Calculated properties

Ca-Ta co-doped wurtzite AlN with 4.17% Ca and 2.08% Ta on the cation sites, stress-free, one quasi-random Al45Ca2TaN48 cell
functional: DFT-HSE06
open-circuit longitudinal sound velocity along the c axis: 10.26 km/s